Computed values

When La4Si4O5N6 [P213] is calculated with DFT (r2SCAN), the ρ is 5.03 g/cm3 and the cohesive energy E_c is 6.46 eV/atom.
When Ta3MoS6 [P63/mcm] is calculated with r²SCAN+rVV10, the V/N is 17.6 Å³/atom.
When Ag7Hg4AlSn3MoTe8Se8 [P1] is calculated with r²SCAN+rVV10, the V/N is 29.2 Å³/atom.
We ran DFT (r2SCAN) on HfCo2B2 [I4/mmm] and found that its magnetic moment is 0.00 μB per atom.
When Cr on the Mg site in Mg3ZnO4 [P4/mmm] is calculated with the study of a defect (r²SCAN, against HSE06's band edges), the defect formation energy at mid-gap under the most favorable growth conditions is -0.03 eV.
We ran hybrid DFT (HSE06) on Na2Li4LaSb2As [R3m] and found that its computed band gap is 0.82 eV.
We ran DFT (LDA) on Au5Bi2Sb4 [P-3m1] and found that its V/N is 23.7 Å³/atom.
When CsIn2SbTe2 [P-4m2] is calculated with r²SCAN+rVV10, the formation energy is -0.65 eV/atom.
When BaRu(SO4)2 [P-3] is calculated with hybrid DFT (HSE06), the computed band gap is 4.05 eV.
When TaPt2 [Immm] is calculated with DFT (r2SCAN), the bulk modulus B is 276 GPa.
When Rb2Zn2ThSe3S2 [Cmcm] (elements: metals) is calculated with DFT (r2SCAN), the lowest energy change on exchanging the positions of two dissimilar atoms is 1.97 eV.
When CsPd4S2 [Cmmm] is calculated with DFT (r2SCAN), the ρ is 7.11 g/cm3, the formation energy with respect to competing phases is 45 meV per atom, the cohesive energy E_c is 3.82 eV/atom and the DOS at the Fermi level is 0.83 per eV per atom.
We ran DFT (r2SCAN) on a (130)-oriented surface of Cs2CrO4 [Cmc21] (NM calculation) and found that its E_surf is 0.25 J/m².
We ran r²SCAN+rVV10 on Mo2CCl2 [P-3m1] and found that its vacuum level difference across the freestanding monolayer is 0.00 eV.
When Ag4Mg7Ga4SnSe16 [P1] is calculated with HSEsol, the computed SOC-corrected band gap is 1.22 eV, the ρ is 4.63 g/cm3 and the formation energy with respect to competing phases is 51 meV per atom.
We ran r²SCAN+rVV10 on Sc4Si3Te [Cmcm] and found that its V/N is 19.8 Å³/atom.